Computed values

Task: estimate the r2SCAN+rVV10 result for CdPaCl₆ (space group R3̄, no. 148).
Answer: net magnetic moment μ 0.1 μ_B/atom

Q: What does DFT-r2SCAN give for La₄PtN₂ (space group Cmcm, no. 63)?
A: The net magnetic moment μ is 0.1 μ_B/atom.

Task: estimate the r2SCAN+rVV10 result for Li₃Ba₂US₆ (space group C2/m, no. 12).
Answer: net magnetic moment μ 0.0 μ_B/atom

Task: estimate the DFT-r2SCAN result for ScCo₄Ru (space group F4̄3m, no. 216).
Answer: net magnetic moment μ 1.3 μ_B/atom